DFT results

We ran r²SCAN+U on Ni2BaF6 in Pnma and found that its crystallographic density D_x is 4.89 g/cm³ and its ΔE vs. competing phases is 32 meV/atom.